Calculated properties

We ran DFT-HSE06 on Eu2Pd4AsP3 [Amm2, no. 38] and found that its calculated energy gap is 0.00 eV.